Crystal  Symmetry  System  Functional  Remark  Electronic density of states near the Fermi level (within about 0.2 eV) [states/eV per atom]
ZnIr2Sn2 intermetallic  P-3m1  (10-11)-oriented surface, 12.4 Å thick  GGA-PBEsol  -  0.434
BaCu2Al intermetallic  P6_3/mmc  (10-10)-oriented surface, 11.1 Å thick  optPBE-vdW  doubtful  0.496
Pd2AgGa intermetallic  -  thin (110)-oriented layer, thickness ≈ 8 Å, Li substituted for the outermost Ag  HSE  doubtful  0.220
Nb2MoGa2 intermetallic  P4/mbm  (1 0 1)-oriented surface, 10.9 Å thick  BEEF-vdW  -  0.611